silicon carbide (SiC) (F-43m), tensile loading in the [221] direction, uniaxial stress state by HSE06 on r2SCAN geometries (remark: on a coarse k-mesh that may miss the band edges) → band gap (at r2SCAN's highest stress) 1.44 eV
GeTe (R3m), polar rhombohedral structure, in biaxial tension in (10-10), equal strains in the plane, free along its normal by r²SCAN (remark: on a k-mesh that may miss the band edges; past the first instability in r2SCAN) → theoretical band gap (at 18% biaxial strain) 0.00 eV, theoretical band gap (at 20% biaxial strain) 0.00 eV, theoretical band gap (at 22% biaxial strain) 0.00 eV
gallium nitride (GaN) (F-43m), tensile loading in the [111] direction, uniaxial stress state by HSE06 on r2SCAN geometries (remark: on a coarse k-mesh that may miss the band edges) → band gap (at r2SCAN's highest stress) 1.62 eV
indium arsenide (InAs) (F-43m), (111)[11-2] shear at a constant hydrostatic pressure of 4 GPa, other stress components relaxed, stress and strain relative to the hydrostatic state by r²SCAN (remark: on a k-mesh that may miss the band edges) → theoretical band gap (at 0% shear strain) 0.40 eV, theoretical band gap (at 1.4% shear strain) 0.35 eV, theoretical band gap (at 3.5% shear strain) 0.29 eV, theoretical band gap (at 7% shear strain) 0.20 eV, theoretical band gap (at 10.5% shear strain) 0.14 eV, theoretical band gap (at 14% shear strain) 0.14 eV
P (Cmce), cleavage on the (001) plane, black-phosphorus-type structure, axes a < c < b, cut between atomic planes 0.76 Å apart by r2SCAN+rVV10 (remark: on a k-mesh that may miss the band edges) → theoretical band gap (at a rigid opening of 0.15 Å) 0.02 eV, theoretical band gap (at a rigid opening of 0.3 Å) 0.04 eV, theoretical band gap (at a rigid opening of 0.45 Å) 0.00 eV, theoretical band gap (at a rigid opening of 0.6 Å) 0.00 eV, theoretical band gap (at a rigid opening of 0.75 Å) 0.00 eV, theoretical band gap (at a rigid opening of 0.8 Å) 0.00 eV
boron arsenide (BAs) (F-43m), relaxed [111] tensile loading at a fixed hydrostatic pressure of −2 GPa, stress and strain measured from equilibrium at that pressure by r²SCAN (remark: on a coarse k-mesh that may miss the band edges) → band gap (at r2SCAN's highest stress) 0.61 eV